| Compound | Space group | System | Functional | E$_f$ [eV] |
|---|---|---|---|---|
| Zr8C3N4 | C2/m | neutral N interstitial, 30-atom cell, from the pure elements | DFT-PBEsol | -3.63 |
| Mg2Pb5S7 | C2/m | neutral S interstitial, 42-atom cell, from the pure elements | DFT-r2SCAN | 1.64 |